monoclinic HfO2 (space group P21/c), F on O's site next to La on Hf's site, charge -1, spin 1/2, on the O site with 3 Hf at a mean 2.08 Å, about C1 symmetry, nucleus: Hf with 7 O at 2.05 to 2.23 Å, 3.36 Å from the atom with the most spin / PBEsol on HSE06 geometries (remark: this charge is never the stable one) / Voronoi spin population of the atom 0.038 electrons
4H-SiC (space group P6$_3$mc), Ga–C defect pair (Ga$_{Si}$–C$_{Si}$), 4H polytype, charge 0, spin 1/2, on the hexagonal site of Si and the quasi-cubic site of Si, about Cs symmetry, nucleus: C with 1 C at 1.59 Å, 2 Si at 1.93 Å and 1 Ga at 2.20 Å, with the most spin / r²SCAN on HSE06 geometries / Voronoi spin population of the atom 0.365 electrons
wurtzite AlN (space group P6$_3$mc), H–Zr defect pair (H$_{i}$–Zr$_{Al}$), charge -1, spin 1/2, about Cs symmetry, nucleus: Al with 4 N at 1.83 to 1.91 Å, 5.31 Å from the atom with the most spin / r²SCAN on HSE06 geometries / Voronoi spin population of the atom 0.006 electrons
HfSiO4 (space group I41/amd), Fe on Hf's site, charge -1, spin 5/2, about D2d symmetry, nucleus: Hf with 8 O at 2.06 to 2.28 Å, 3.56 Å from the atom with the most spin, mean of 4 alike / PBEsol on HSE06 geometries / Voronoi spin population of the atom 0.004 electrons
HfZrO4 (space group Pc), Al on Hf's site next to La on Hf's site, polar orthorhombic phase, Hf and Zr in alternate (001) planes, charge -1, spin 1/2, about C1 symmetry, nucleus: Hf with 7 O at 2.08 to 2.20 Å, 3.55 Å from the atom with the most spin / hybrid DFT (HSE06) (remark: this charge is never the stable one) / Voronoi spin population of the atom -0.002 electrons / integrated d spin density inside the atomic PAW sphere -0.002 electrons
C (space group Fd$\bar{3}$m), B–Al defect pair (B$_{C}$–Al$_{C}$), charge -1, spin 1/2, about C3v symmetry, nucleus: C with 4 C at 1.52 to 1.55 Å, 2.28 Å from the atom with the most spin, mean of 3 alike / r²SCAN on HSE06 geometries / Voronoi spin population of the atom 0.040 electrons
diamond cubic Si (space group Fd$\bar{3}$m), Te–Te defect pair (Te$_{Si}$–Te$_{Si}$), charge +1, spin 1/2, about C3v symmetry, nucleus: Si with 4 Si at 2.35 to 2.36 Å, 4.49 Å from the atom with the most spin, mean of 3 alike / r²SCAN on HSE06 geometries (remark: probably depends on the cell's size) / Voronoi spin population of the atom 0.004 electrons
zinc-blende GaP, Os substitutional on Ga, charge 0, spin 1/2, about C3v symmetry, nucleus: Ga with 4 P at 2.36 Å, 7.78 Å from the atom with the most spin, mean of 3 alike / PBEsol on HSE06 geometries / Voronoi spin population of the atom 0.006 electrons